Simulation summary

PET-MAD-S 1.6+D3(BJ) (machine-learned potential) predicts that C26H26Cl2N2S3 (P-1) has an E_form of -0.05 eV per atom.

PET-OMAD-S (machine-learned potential) gives CsAuBr2I (I4/mmm) an E_form of -0.93 eV per atom.